hydroxylated α-Al2O3(0001), with 15.3 bridging OH per nm², reaction O-WCl4* + H2O → O-WCl3(OH)* + HCl (co-reactant's ligand exchange; following O-H* + WCl5 → O-WCl4* + HCl; the grafted W is bonded to one O of the surface), 1.37 nm² cell by r2SCAN+rVV10 (remark: not checked against measurements) => reactant adsorption energy (negative if bound) -0.72 eV, energy change on going from the separated reactants to the separated products 0.21 eV, best-site reaction energy including product desorption, from separated reactants to separated products (best of the sites found) 0.03 eV, reaction energy excluding product desorption (separated reactants to adsorbed products) -0.34 eV, energy cost of desorbing the gaseous product from the surface 0.55 eV
diamond(111):H, reaction SiH3(g) + H* → SiH4(g) (abstraction by a radical) at a surface C atom, 0.88 nm² cell by rev-vdW-DF2//r2SCAN+rVV10 (remark: not checked against measurements) => reactant adsorption energy (negative if bound) -0.18 eV, energy change on going from the separated reactants to the separated products 0.44 eV, reaction energy excluding product desorption (separated reactants to adsorbed products) 0.28 eV, energy cost of desorbing the gaseous product from the surface 0.16 eV
hydrogen-terminated germanium (110) with one Ge-H bond per top-layer atom, etch step (*Ge)(*GeH)2Ge• + SF4(g) → (*Ge)(*GeH)2GeF + SF3(g) (the dangling bond taking F from SF4), 1.36 nm² cell by HSE06-D3(BJ)//r2SCAN+rVV10 with a ωB97M-V cluster correction (remark: not checked against measurements) => E_ads of the reactant (negative if bound) -0.15 eV
α-cristobalite SiO2(101) with 4.9 single silanols per nm², reaction O-H* + Al(acac)3 → O-Al(acac)2* + Hacac (first ligand exchange), 1.63 nm² cell by HSE06-D3(BJ)//r2SCAN+rVV10 with a ωB97M-V cluster correction (remark: not checked against measurements) => E_ads before reaction (negative = bound) -1.53 eV, final-state energy with the by-product desorbed, referenced to the isolated reactants -0.69 eV, energy change on going from infinitely separated reactants to surface-bound products, before any desorb -1.45 eV, ΔE for desorption of the volatile product 0.76 eV
Cl-terminated Si(100)-(2×1), one Cl per dimer atom, etch step (*O)2(*SiCl)SiCl + Cl(g) → (*O)(*SiCl)SiCl2 + *O• (Cl• breaking the Si-O back bond, from the Si side; O inserted in two of its back bonds), 1.18 nm² cell by HSE06-D3(BJ)//r2SCAN+rVV10 with a ωB97M-V cluster correction (remark: not checked against measurements; without the halogen atom's spin-orbit coupling) => reactant adsorption energy before reaction (negative means binding) -0.18 eV
otherwise clean AlN(10-10), reaction NH3(g) + C2H5* → NH2* + C2H6(g) (exchange with a surface group; the molecule's H atom bonds to the surface group's C atom, and the rest of the molecule stays on the surface) at a surface Al atom, a neighbouring N bears H, 1.23 nm² cell by rev-vdW-DF2//r2SCAN+rVV10 (remark: not checked against measurements) => E_ads before reaction (negative = bound) -1.92 eV, final-state energy with the by-product desorbed, referenced to the isolated reactants -1.15 eV, energy change on going from infinitely separated reactants to surface-bound products, before any desorb -1.53 eV, ΔE for desorption of the volatile product 0.39 eV